Computed values

orthorhombic W₂Mn₃B₅ (tungsten manganese boride) in #38
functional: DFT (r2SCAN)
energy of formation: -0.43 eV/atom

hexagonal Ti₃Re₃GeSi₂ in #189
functional: DFT (r2SCAN)
energy of formation: -0.63 eV/atom

trigonal K₂PdBr₃F₃ in #156
functional: r²SCAN+rVV10
volume: 23.8 Å³/atom

Li2NiN in P6/mmm
functional: DFT (r2SCAN)
energy of formation: -0.38 eV/atom

monoclinic Li₉BN₄ in #12
functional: DFT (r2SCAN)
density: 1.53 g/cm³
energy above competing phases: 67 meV/atom
cohesive energy: 3.42 eV/atom

triclinic Cs₃Mn₃V₄O₁₆ (cesium manganese vanadium oxide) in #2
functional: r²SCAN+U
remark: the magnetic order is undecided
net moment: 0.46 μB/atom

Ti2ReMn3 in P63/mmc
functional: DFT (r2SCAN)
volume: 14.2 Å³/atom

monoclinic Na₅Cu₄O₉ (sodium copper oxide) in #12
functional: DFT (r2SCAN)
net moment: 0.00 μB/atom

orthorhombic CaTaO₂N in #19
functional: HSE06+D3
calculated band gap: 2.80 eV
experiment: CaTaO2N (perovskite, Pnma): optical gap = 2.4 eV (powder, from absorption onset wavelength, diffuse reflectance)

MgCu2-type CeOs₂
functional: DFT (r2SCAN)
volume: 18.2 Å³/atom

LiLuMgSe3 in R3m
functional: r²SCAN+rVV10
volume: 23.2 Å³/atom

SrN2 in I4/mmm
functional: hybrid DFT (HSE06)
calculated band gap: 0.91 eV

tetragonal La₂HfN₂Te₂ in #139
functional: hybrid DFT (HSE06)
calculated least direct gap: 1.23 eV

tetragonal NaAlSnS₄ (sodium aluminum tin sulfide) in #82
functional: DFT (r2SCAN)
volume: 25.6 Å³/atom

orthorhombic KPbF₃ (potassium lead fluoride) in #63
functional: r²SCAN+rVV10
volume: 18.4 Å³/atom

trigonal Al₂MoF₉ (aluminum molybdenum fluoride) in #164
functional: r²SCAN+U
density: 3.32 g/cm³
energy above competing phases: 32 meV/atom